## Re(0001) with 8.6 F per nm² on its terrace, etch step *ReF3 + *F → ReF4(g) (the Re is an adatom, and takes F from the terrace), 1.05 nm² cell
rev-vdW-DF2//r2SCAN+rVV10 results
remark: not checked against measurements; its electronic state is in doubt
ΔE‡: 0.44 eV
barrier for the reverse step, starting from the adsorbed products: 0.56 eV

## Si (elemental silicon), Au$_\text{Si}$-Sb$_\text{Si}$ associate, μ$_{tot}$(q = 0) = 2 μB, μ$_{tot}$(q = -1) = 1 μB
r2SCAN results
remark: the spin is unsure; this method missed its lab check
ε(-/0) − E$_{v}$: 0.58 eV
E$_{c}$ − ε(-/0): 0.20 eV

## pseudomorphic Rh on Nb(110)
PBEsol results
remark: the same calculation in r2SCAN+rVV10 missed its lab check on wetting
differential formation energy per atom of monolayer 1, unstrained bulk metal reference (wetting if negative): -0.45 eV
formation energy per atom of monolayer 2 relative to the unstrained bulk metal: 0.71 eV
formation energy per atom of monolayer 3 relative to the unstrained bulk metal: 0.26 eV
difference in surface energy between the 1 ML-covered and clean substrate, film atoms referenced to the bulk metal: -0.95 J m-2
E$_{b}$ per atom at 1 ML vs. free atoms (positive = bound): 7.12 eV
subsurface burial energy of the first monolayer, per atom (negative if burial is favored): 0.17 eV

## clean Cu(111), ordered monolayer of the alcohol C8H18O (R-OH → RO* + ½ H2, R = octyl), 3.64 molecules/nm², 1 per cell
rev-vdW-DF2 results
remark: this kind of calculation missed its lab check; such changes were mostly too negative
ΔΦ: -1.51 eV

## unsupported 6-cation-layer Hf$_{0.5}$Zr$_{0.5}$O$_{2}$ (010) slab cleaved from the antipolar Pbca phase, Miller indices referred to a 10.0 × 5.2 × 5.1 Å cell, alternating Hf and Zr planes, under +3% biaxial strain, clean surfaces
r2SCAN on r2SCAN+rVV10 geometries results
remark: not checked against measurements; it may have no barrier to the lower form; only metastable
surface energy per unit area (mean of both faces, relative to the equally strained crystal): 1.52 J m-2
energy relative to the unstrained bulk monoclinic (P21/c) phase: 531.0 meV per cation
unsigned vacuum potential jump ΔV$_{vac}$ between opposite faces: 0.41 eV

## NiAl (Pm-3m), step along [011] on the Al-ended (100) surface, unreconstructed, one layer high, from the vicinal (2 -1 1) surface with terraces 4.0 Å wide, second lowest-energy edge termination in PBEsol at midway chemical potentials, whose least coordinated atom is Ni with 8 neighbours, with 1 fewer Al atom per period than the crystal and its terraces would have
PBEsol results
remark: such dipoles came out smaller than the few measured ones
step-edge dipole p$_{step}$ per unit cell along the step (positive if the work function drops): -0.225 D

## monoclinic HfO2 (P21/c), interstitial Cu, net spin 1 μB at charge 0 and 0 μB at charge -1
HISS results
remark: one charge is never the lowest (negative U)
total mass-weighted distortion ΔQ (0/-1): 2.60 amu^½ Å
maximum displacement of any atom between the q = 0 and q = -1 geometries: 0.14 Å

## clean (110) surface of RuAl, surface Ru atom (bonded to 6 Al and 4 Ru, and to C of the adsorbate; level with the adsorbate-free surface's top heavy atom) beside intact adsorbed COS, adsorbed at a surface density of 1.00 × 10¹⁴ per cm²
r2SCAN ΔSCF on r2SCAN+rVV10 geometries results
remark: its lab check passed, but had no case like this; its calibration, in a metal, may not carry over; at best metastable, as a reacted form is lower
Ru 3d5/2 core-level binding energy relative to E$_{F}$ (calibrated against one experimental peak): 278.91 eV

## gas-phase reaction W(CO)5(N2) → W(CO)5 + N2
a collision-limit estimate on ωB97M-V//PBE0-D3(BJ) results
remark: not checked against measurements
log₁₀ of the upper-bound high-pressure-limit rate coefficient in s⁻¹ at 200 °C: 7.4
log₁₀ of the upper-bound high-pressure-limit rate coefficient in s⁻¹ at 300 °C: 9.2
log₁₀ of the upper-bound high-pressure-limit rate coefficient in s⁻¹ at 400 °C: 10.4

## reaction Ir(cod)(Cp)* → Ir(cyclo[CCH2CH2CHCHCH2CH2CH])(Cp)* + H* on Ir(111), cod: 1,5-cyclooctadiene
rev-vdW-DF2 results
remark: this method puts whole depositions too far uphill
reaction energy relative to isolated adsorbed species, without coadsorbate interactions: -2.67 eV

## gas-phase reaction GaCl2(iPr-amd) → GaCl2 + iPr-amd, iPr-amd: N,N'-diisopropylacetamidinato
PBE0-D3(BJ) results
shortest Ga–N bond distance to the departing ligand in the reactant: 1.960 Å
longest Ga-N bond length to the leaving ligand in the reactant: 1.963 Å
Wiberg-Mayer bond order to the leaving group (total): 1.10
QTAIM charge of the leaving ligand in the reactant: -0.46 e
electronic dissociation energy to unrelaxed fragments: 456 kJ mol⁻¹

## 2H-WSe2 (P63/mmc), Bi on W's site
r2SCAN+rVV10 with HSE06 band edges results
remark: spin-orbit coupling matters here, and is left out; a lower state may be missing; a charge may not be stable; this method missed its lab check
ε(0/+) − E$_{v}$: 0.06 eV
E$_{c}$ − ε(0/+): 1.44 eV